Computed values

Task: estimate the r²SCAN result for amorphous indium gallium magnesium oxide (In:Ga:Mg = 1:1:1 in atomic ratio) with interstitial hydrogen (S1 (154-atom structural model)) (remark: a learned potential made the glass; not checked against measurements).
Answer: mean energy over all O sites, relative to the most stable form found (charge +1) 0.86 eV and standard deviation of the energy over all O sites (charge +1) 0.42 eV